Calculated properties

Cr2RhPt [Cmmm], on the lattice of V2RhPt
functional: r2SCAN meta-GGA
Voigt-Reuss-Hill Poisson ratio ν_VRH: 0.243
speed of sound (longitudinal, polycrystalline): 5.167 km/s
speed of sound (shear waves, polycrystal): 3.011 km/s
Θ_D (elastic): 415.3 K

Ni3AuO [Pm-3m]
functional: WC
Voigt-Reuss-Hill Poisson ratio ν_VRH: 0.384
speed of sound (longitudinal, polycrystalline): 4.916 km/s
speed of sound (shear waves, polycrystal): 2.136 km/s
Θ_D (elastic): 321.5 K

HfMnIrGe [F-43m]
functional: DFT-LDA
Voigt-Reuss-Hill Poisson ratio ν_VRH: 0.350
speed of sound (longitudinal, polycrystalline): 4.844 km/s
speed of sound (shear waves, polycrystal): 2.329 km/s
Θ_D (elastic): 322.7 K

NbMnIrAl [F-43m]
functional: r2SCAN meta-GGA
Voigt-Reuss-Hill Poisson ratio ν_VRH: 0.273
speed of sound (longitudinal, polycrystalline): 6.188 km/s
speed of sound (shear waves, polycrystal): 3.457 km/s
Θ_D (elastic): 474.3 K

Sr2ZrTaO6 [Fm-3m]
functional: HSE06 hybrid DFT
Voigt-Reuss-Hill Poisson ratio ν_VRH: 0.300
speed of sound (longitudinal, polycrystalline): 6.679 km/s
speed of sound (shear waves, polycrystal): 3.572 km/s
Θ_D (elastic): 497.7 K

Ti6NiAl [Pm-3]
functional: DFT (PBEsol)
Voigt-Reuss-Hill Poisson ratio ν_VRH: 0.365
speed of sound (longitudinal, polycrystalline): 5.948 km/s
speed of sound (shear waves, polycrystal): 2.741 km/s
Θ_D (elastic): 370.7 K

half-Heusler NbIrGe
functional: HSE06 hybrid DFT
Voigt-Reuss-Hill Poisson ratio ν_VRH: 0.314
speed of sound (longitudinal, polycrystalline): 5.482 km/s
speed of sound (shear waves, polycrystal): 2.855 km/s
Θ_D (elastic): 365.2 K
hole eff. mass (directional harmonic avg.): 0.614 m_e

WZn6 [Fm-3m]
functional: DFT (PBEsol)
Voigt-Reuss-Hill Poisson ratio ν_VRH: 0.294
speed of sound (longitudinal, polycrystalline): 4.672 km/s
speed of sound (shear waves, polycrystal): 2.524 km/s
Θ_D (elastic): 335.6 K

potassium nickel trichloride (KNiCl3) [Pm-3m]
functional: DFT (PBEsol)
remark: not the ground state; doubtful
Voigt-Reuss-Hill Poisson ratio ν_VRH: 0.279
speed of sound (longitudinal, polycrystalline): 5.172 km/s
speed of sound (shear waves, polycrystal): 2.861 km/s
Θ_D (elastic): 348.0 K

L12 Cu3Au [Pm-3m]
functional: r2SCAN meta-GGA
Voigt-Reuss-Hill Poisson ratio ν_VRH: 0.350
speed of sound (longitudinal, polycrystalline): 4.347 km/s
speed of sound (shear waves, polycrystal): 2.087 km/s
Θ_D (elastic): 296.7 K
observed: Debye temperature 284 K

B20 PtAl [P213]
functional: DFT (PBEsol)
Voigt-Reuss-Hill Poisson ratio ν_VRH: 0.324
speed of sound (longitudinal, polycrystalline): 4.928 km/s
speed of sound (shear waves, polycrystal): 2.514 km/s
Θ_D (elastic): 344.6 K

cubic sodium tantalum oxide [Pm-3m]
functional: HSE06 hybrid DFT
Voigt-Reuss-Hill Poisson ratio ν_VRH: 0.260
speed of sound (longitudinal, polycrystalline): 7.481 km/s
speed of sound (shear waves, polycrystal): 4.260 km/s
Θ_D (elastic): 611.8 K

L12 AgCu3
functional: r2SCAN meta-GGA
Voigt-Reuss-Hill Poisson ratio ν_VRH: 0.352
speed of sound (longitudinal, polycrystalline): 4.627 km/s
speed of sound (shear waves, polycrystal): 2.208 km/s
Θ_D (elastic): 314.0 K

YGaH6 [Fm-3m]
functional: HSE06 hybrid DFT
Voigt-Reuss-Hill Poisson ratio ν_VRH: 0.299
speed of sound (longitudinal, polycrystalline): 5.608 km/s
speed of sound (shear waves, polycrystal): 3.003 km/s
Θ_D (elastic): 412.2 K

CmO2 [Fm-3m]
functional: r2SCAN meta-GGA
Voigt-Reuss-Hill Poisson ratio ν_VRH: 0.353
speed of sound (longitudinal, polycrystalline): 4.633 km/s
speed of sound (shear waves, polycrystal): 2.207 km/s
Θ_D (elastic): 312.8 K

Mn2NiPd [P4/nmm]
functional: DFT (PBEsol)
remark: not the ground state
Voigt-Reuss-Hill Poisson ratio ν_VRH: 0.314
speed of sound (longitudinal, polycrystalline): 5.536 km/s
speed of sound (shear waves, polycrystal): 2.881 km/s
Θ_D (elastic): 413.1 K

Ta3Fe [Pm-3n]
functional: HISS
Voigt-Reuss-Hill Poisson ratio ν_VRH: 0.401
speed of sound (longitudinal, polycrystalline): 4.492 km/s
speed of sound (shear waves, polycrystal): 1.825 km/s
Θ_D (elastic): 245.1 K

Cs2LiSbCl6 [Fm-3m]
functional: HSE06 hybrid DFT
Voigt-Reuss-Hill Poisson ratio ν_VRH: 0.287
speed of sound (longitudinal, polycrystalline): 3.090 km/s
speed of sound (shear waves, polycrystal): 1.689 km/s
Θ_D (elastic): 181.4 K

Zn2Pd6B [Fm-3m], on the lattice of Mg2Pd6B
functional: DFT (PBEsol)
Voigt-Reuss-Hill Poisson ratio ν_VRH: 0.361
speed of sound (longitudinal, polycrystalline): 4.563 km/s
speed of sound (shear waves, polycrystal): 2.127 km/s
Θ_D (elastic): 294.0 K

Cr3Sn [Pm-3n]
functional: DFT (PBEsol)
Voigt-Reuss-Hill Poisson ratio ν_VRH: 0.305
speed of sound (longitudinal, polycrystalline): 6.351 km/s
speed of sound (shear waves, polycrystal): 3.364 km/s
Θ_D (elastic): 472.9 K

Cs2NaGaBr6 [Fm-3m], on the lattice of Cs2NaInBr6
functional: DFT (PBEsol)
Voigt-Reuss-Hill Poisson ratio ν_VRH: 0.250
speed of sound (longitudinal, polycrystalline): 2.396 km/s
speed of sound (shear waves, polycrystal): 1.383 km/s
Θ_D (elastic): 141.1 K

Cs2TeI6 [Fm-3m]
functional: HSE06 hybrid DFT
Voigt-Reuss-Hill Poisson ratio ν_VRH: 0.272
speed of sound (longitudinal, polycrystalline): 1.712 km/s
speed of sound (shear waves, polycrystal): 0.958 km/s
Θ_D (elastic): 87.50 K

lead pyrotantalate (Pb2Ta2O7) [Fd-3m], on the lattice of Ca2Ta2O7
functional: r2SCAN meta-GGA
Voigt-Reuss-Hill Poisson ratio ν_VRH: 0.314
speed of sound (longitudinal, polycrystalline): 5.933 km/s
speed of sound (shear waves, polycrystal): 3.090 km/s
Θ_D (elastic): 438.1 K

FeCu [P4/mmm]
functional: DFT (PBEsol)
Voigt-Reuss-Hill Poisson ratio ν_VRH: 0.338
speed of sound (longitudinal, polycrystalline): 5.367 km/s
speed of sound (shear waves, polycrystal): 2.657 km/s
Θ_D (elastic): 395.9 K